Simulation summary

Q: What does HSE give for Ga on Al's site next to Hf on Al's site in alpha-Al2O3 (R-3c) (charge 0, spin 1/2, about C3 symmetry, nucleus: Al with 6 O at 1.84 to 1.99 Å, 3.37 Å from the atom with the most spin, mean of 3 alike) (remark: this charge is never the stable one)?
A: The e²qQ/h of ²⁷Al is -3.05 MHz, the electric field gradient asymmetry parameter is 0.86, the atomic spin population (Voronoi partitioning) is 0.001 electrons and the p-orbital spin population in the atom's PAW sphere is 0.001 electrons.

Task: estimate the r2SCAN on HSE06 geometries result for substitutional Pd on the Al site in AlN (charge +2, spin 1/2, about Cs symmetry, nucleus: Al with 4 N at 1.86 to 1.94 Å, 3.14 Å from the atom with the most spin, mean of 4 alike).
Answer: e²qQ/h of ²⁷Al 7.26 MHz and atomic spin population (Voronoi partitioning) 0.000 electrons